Simulation summary

formula; theory; remark; migration barrier in the easiest direction minus the bulk's [eV]; migration barrier in the easiest direction minus the bulk's, plus the segregation energy [eV]
migration of the complex of substitutional S and a vacancy on Al sites along the Σ3 (112) symmetric tilt grain boundary about [1-10] in CsCl-structured RuAl; RPBE; "not checked against measurements; the defect's lowest form includes an antisite, and might come apart; not relaxed in its magnetic state; a lower path may exist"; -0.68; -1.15